Calculated properties

BEEF-vdW run on RhPtNiAl₃ in P3m1, (0001) in-plane biaxial strain of -4.5%, no out-of-plane cell relaxation finished: density of states within about 0.2 eV of the Fermi energy = 0.487 states/eV per atom, total energy per atom referenced to zero strain = 82.43 meV/atom, average in-plane stress (σ_xx + σ_yy)/2 (tensile > 0) = -23.84 GPa